Compound & Space group & Case & Functional & Remark & Result \\
\hline
HfMoAl & Cmcm & - & r2SCAN, for the best-conducting or the mean polarisation & above a zero of ε1 at 1.16 eV that is too damped to count & energy of the lowest plasmon for the best-conducting or the mean polarisation 19.21 eV \\
CaInBr₃ & Cmcm & (010) slab & r2SCAN meta-GGA & - & ionization energy 6.05 eV \\
Sr₂Ti₃O₈ & Cmmm & - & r2SCANh & - & volume 11.6 Å³/atom \\
YZr₃N₄ & R3̄m & - & r2SCAN meta-GGA & - & density 6.90 g/cm³; energy above competing phases 13 meV/atom; cohesive energy 6.99 eV/atom; states at Fermi level 0.29 per eV per atom \\